Calculations on L21 NbCo2Al with HSE03 yield a computed band gap of 0.00 eV.
With SevenNet-l3i5 (machine-learned potential), we obtain for strontium hafnate (SrHfO3) (space group R-3, rhombohedral) a volume of 15.1 Å³ per atom.
Calculations on ordered InAs0.25Sb0.75 (space group Pmm2, orthorhombic) with OFR2 yield a volume of 32.8 Å³ per atom.
Calculations on Ba2CdS3 (space group Immm) with r2SCAN (remark: doubtful) yield a hole mass (harmonic mean over directions) of 0.896 m_e.
Calculations on B20 CoSi (space group P213) (+2.4% uniaxial strain along [110]) with r2SCAN yield an energy relative to the unstrained cell of 6.029 meV/atom and a uniaxial stress, positive in tension of 7.519 GPa.
Calculations on antiperovskite Co3InN with r2SCAN (remark: doubtful) yield a lowest optical phonon at the zone centre (negative if imaginary) of 164.8 cm⁻¹.
Calculations on Sc3Se2S2 (space group C2/m, monoclinic) with r²SCAN+SOC (remark: doubtful: it includes the strain energy of another functional's geometry) yield an energy of formation of -2.12 eV per atom.
Calculations on In4Al2As3Sb3 (space group P3m1, trigonal) with r2SCAN (remark: without LO-TO splitting) yield a top optical phonon of 344 cm⁻¹.
With DD-r²SCANH, we obtain for lithium fluoride (LiF) (space group Fm-3m, cubic) ((110)-plane biaxial strain: -0.8%) a computed smallest direct gap of 15.63 eV. Experimentally, unstrained LiF (Fm-3m) has a band gap of 14.2 eV.
With HSE06, we obtain for Mg2CdS3 (space group Cc) (on the lattice of Mg2ZnS3) a computed smallest direct gap of 3.936 eV.
Calculations on the Ru-Ir-Ni compound Ru3IrNi2 (space group P3m1, trigonal) with r2SCAN yield a bulk modulus of 297 GPa.
Calculations on hafnium zirconium carbide (Hf2ZrC2) (space group R-3m, rhombohedral) with PBEsol yield a resistivity at 300 K of 19.8 μΩ cm.
Calculations on the Sc-Zn-Ga compound ScZnGa5 (space group P4/mmm, tetragonal) with HSE06 yield a density of states within about 0.2 eV of the Fermi level of 0.286 states/eV per atom.
With vdW-DF3-opt2, we obtain for In2B5P3As4 (space group R3m, rhombohedral) (remark: doubtful: it includes the strain energy of another functional's geometry) an energy of formation of 0.10 eV per atom.
Calculations on alpha′-gallium(III) sulfide (space group Cc, monoclinic) (+2.4% (001) biaxial strain, out-of-plane dimension fixed) with DD-RSH-CAM yield a computed band gap of 3.50 eV. Experiment gives unstrained Ga2S3 (Cc) a band gap of 3.2 eV.
Calculations on Sb4SeTe5 (space group C2/m) with SevenNet-0+D3(BJ) (machine-learned potential) yield an energy of formation of -0.18 eV per atom.
Calculations on Sc3RuLiAg (space group I4/mmm) with MS-B86bl yield a volume of 19.2 Å³ per atom.
With r2SCAN, we obtain for silver magnesium bismuth oxide (Ag3Mg2BiO6) (space group C2/m, monoclinic) (remark: doubtful) a hole mass (harmonic mean over directions) of 1.173 m_e.
Calculations on MgScAuCu (space group F-43m) with PBEsol yield a lowest optical phonon at the zone centre (negative if imaginary) of 81.90 cm⁻¹, an electron-phonon coupling constant λ of 0.411 and an electrons' mean free path at 300 K of 6.549 nm.
With PET-OMAD-S (machine-learned potential), we obtain for the Sr-Mg-Pd-Ga compound SrMgPd2Ga (space group I-4m2, tetragonal) an elastic constant C44 of 28.91 GPa, a Poisson's ratio (Hill average) of 0.353, a longitudinal speed of sound in a polycrystal of 4.015 km/s, a transverse speed of sound in a polycrystal of 1.914 km/s and an elastic Debye temperature of 234.7 K.
Calculations on Zr2TiPt3GeSi2 (space group Imm2, orthorhombic) with PBE0 yield a computed smallest direct gap of 2.573 eV.
Calculations on ordered Al0.2In0.8P0.8Sb0.2 (space group P1, triclinic) with rev-vdW-DF2 (remark: doubtful: it includes the strain energy of another functional's geometry) yield an energy of mixing from In5P4Sb and Al5P4Sb in the I-4 structure of 2.722 meV/atom.
With r2SCAN, we obtain for strontium scandium oxide (Sr3Sc4O9) (space group R-3m, rhombohedral) a mean electron mass of 0.66 electron masses.
Calculations on the Ag-Au-Al compound AgAu2Al (space group Cm, monoclinic) with PBEsol (remark: doubtful: it relaxed to a cell whose proportions differ from the given one's by over 8%) yield a bulk modulus of 143 GPa.
With HSE06, we obtain for ScV2Al4 (space group I4/mmm) (remark: without LO-TO splitting) a top optical phonon of 400 cm⁻¹.
Calculations on AlSiP (space group P3m1, trigonal) (-4.5% (0001) biaxial strain, out-of-plane dimension fixed) with PBEsol yield an energy relative to the unstrained cell of 61.68 meV/atom and a mean in-plane stress, positive in tension of -11.66 GPa.
With r2SCAN, we obtain for CdSiN2 (space group I-42d, tetragonal) a lattice constant a of 4.801 Å, a lattice constant c of 8.165 Å, a density of 5.947 g/cm³, a mean distance to the nearest neighbour of 1.880 Å, a shortest distance from N to its first shell of neighbours of 1.747 Å and a longest distance from N to its first shell of neighbours of 1.747 Å.
With optB88-vdW, we obtain for the La-Nb-Al compound LaNb2Al4 (space group I4/mmm, tetragonal) a density of states within about 0.2 eV of the Fermi level of 0.852 states/eV per atom.
Calculations on rhombohedral sodium azide with DD-r²SCANH yield a computed band gap of 7.86 eV.
Calculations on K2MgH3F (space group Immm) (at 6 GPa) with PET-MAD-S 1.6+D3(BJ) (machine-learned potential) yield a volume of 13.0 Å³ per atom.
Calculations on ordered Ta0.5Nb2.5Ir (space group I4/mmm, tetragonal) with PET-OMat-S (machine-learned potential) yield a lowest optical phonon at the zone centre (negative if imaginary) of -58.65 cm⁻¹.
With r²SCAN+D3(BJ), we obtain for NaTaOCl4 (space group C2, monoclinic) (-2.4% (100) biaxial strain, out-of-plane dimension fixed) (remark: without LO-TO splitting) a top optical phonon of 598 cm⁻¹.